Calculated properties

Crystal; Case; Functional; Remark; Result
O vacancy with added H near the amorphous HfO2/amorphous InGaZn4O7 interface; in the amorphous InGaZn4O7, 1.8 Å away from interface 1; HISS; "one site in one model; one charge is only metastable; the glass itself may hold the carrier; the passivant doesn't stay bonded at the defect; includes a wider rearrangement of the stack; the same calculation in HSE06 missed its lab check"; +3/+2 trap level above the valence band edge of amorphous InGaZn4O7 3.59 eV
interstitial H atom in the vicinity of the a-Al2O3/a-InGaZn4O7 interface; host a-Al2O3, depth from interface 1: 3.9 Å, bonded neighbors: 1 O at q = +1, 2 Al at q = -1; TASK; "one site in one model; a metastable level in HSE06; the same calculation in HSE06 missed its lab check"; 0/-1 trap level above the valence band edge of amorphous InGaZn4O7 0.73 eV